{"formula": "dissociative ionization of gas-phase C₂H₃F by electron impact to give C₂H₃⁺ + F + 2e⁻", "case": "parent molecule: fluoroethylene", "xc": "CCSD(T)//ωB97X-D3(BJ)", "thermodynamic threshold energy at 0 K [eV]": 13.90}
{"formula": "gas-phase negative ion formation via e⁻ + CH₂ClI → CHClI⁻ + H", "xc": "CCSD(T)//ωB97X-D3(BJ)", "remark": "not checked against measurements", "thermodynamic threshold energy at 0 K [eV]": 2.38}
{"formula": "gas-phase dissociative ionization e⁻ + Sn(NEtMe)4 → Sn(NEtMe)3⁺ + NEtMe + 2 e⁻", "xc": "PBE0-D3(BJ)//ωB97X-D3(BJ)", "remark": "not checked against measurements", "thermodynamic threshold energy at 0 K [eV]": 8.29}
{"formula": "the gas-phase dissociative electron attachment e⁻ + GeMe(NH2) → Ge(NH2) + CH3⁻", "xc": "ωB97M-V//ωB97X-D3(BJ)", "remark": "not checked against measurements", "thermodynamic threshold energy at 0 K [eV]": 2.69}
{"formula": "gas-phase electron-impact dissociative ionization OCH₂CF₃ + e⁻ → H⁺ + CF₃CHO + 2e⁻", "case": "parent molecule: 2,2,2-trifluoroethoxyl radical", "xc": "ωB97M-V//ωB97X-D3(BJ)", "remark": "not checked against measurements", "thermodynamic threshold energy at 0 K [eV]": 14.51}
{"formula": "gas-phase dissociative ionization e⁻ + ZnEt(SMe) → ZnEt + SMe⁺ + 2 e⁻", "xc": "B2GP-PLYP-D3(BJ)//ωB97X-D3(BJ)", "remark": "not checked against measurements", "thermodynamic threshold energy at 0 K [eV]": 12.41}
{"formula": "gas-phase dissociative ionization e⁻ + HfCp(NMe2)3 → Hf(NMe2)3 + Cp⁺ + 2 e⁻", "xc": "PBE0-D3(BJ)//ωB97X-D3(BJ)", "remark": "not checked against measurements", "thermodynamic threshold energy at 0 K [eV]": 12.47}
{"formula": "the gas-phase dissociative electron attachment e⁻ + Sb(SiH3) → Sb + SiH3⁻", "xc": "ωB97M-V//ωB97X-D3(BJ)", "remark": "not checked against measurements", "thermodynamic threshold energy at 0 K [eV]": 0.80}
{"formula": "the gas-phase ion-pair formation e⁻ + Zn(OMe)2 → Zn(OMe)⁻ + OCH3⁺ (rearranged) + e⁻", "xc": "r²SCAN-D4//ωB97X-D3(BJ)", "remark": "not checked against measurements", "thermodynamic threshold energy at 0 K [eV]": 9.14}
{"formula": "MgBr + Br⁻ channel of DEA to gaseous MgBr₂", "xc": "B2GP-PLYP-D3(BJ)//ωB97X-D3(BJ)", "remark": "not checked against measurements", "thermodynamic threshold energy at 0 K [eV]": 0.80}
{"formula": "gas-phase dissociative ionization e⁻ + Mo(CO)2(PMe3) → Mo(CO)(PMe3)⁺ + CO + 2 e⁻", "xc": "r²SCAN-D4//ωB97X-D3(BJ)", "remark": "not checked against measurements", "thermodynamic threshold energy at 0 K [eV]": 8.54}
{"formula": "gas-phase dissociative ionization e⁻ + SiH3(SiMe3) → SiH3⁺ + SiMe3 + 2 e⁻", "xc": "ωB97M-V//ωB97X-D3(BJ)", "remark": "not checked against measurements", "thermodynamic threshold energy at 0 K [eV]": 11.38}
{"formula": "gas-phase dissociative electron attachment e⁻ + InMeEt → InMe⁻ + C2H5", "xc": "PBE0-D3(BJ)//ωB97X-D3(BJ)", "remark": "not checked against measurements", "thermodynamic threshold energy at 0 K [eV]": 0.66}
{"formula": "the gas-phase dissociative ionization e⁻ + HOF → OF + H⁺ + 2 e⁻", "xc": "PBE0-D3(BJ)//ωB97X-D3(BJ)", "remark": "not checked against measurements", "thermodynamic threshold energy at 0 K [eV]": 17.62}
{"formula": "gas-phase dissociative ionization e⁻ + Si(allyl)F3 → SiF3⁺ + allyl + 2 e⁻", "xc": "PBE0-D3(BJ)//ωB97X-D3(BJ)", "remark": "not checked against measurements", "thermodynamic threshold energy at 0 K [eV]": 12.66}
{"formula": "gas-phase dissociative ionization e⁻ + ZnEt(SMe) → ZnEt⁺ + SMe + 2 e⁻", "xc": "B2GP-PLYP-D3(BJ)//ωB97X-D3(BJ)", "remark": "not checked against measurements", "thermodynamic threshold energy at 0 K [eV]": 10.21}